{"formula": "non-crystalline InGaZnO4", "case": "In atom (bonded to 6 O; 3.73 Å from the defect) at interstitial H (charge +1; as a hydroxyl; nearest metals In at 2.6 Å, In at 2.6 Å, In at 2.8 Å, Ga at 3.3 Å and In at 3.3 Å)", "xc": "HSE06 on r²SCAN geometries", "remark": "such values missed their lab check, which had only other elements; a learned potential made the glass", "C_Q (e²qQ/h) of ¹¹⁵In [MHz]": 71}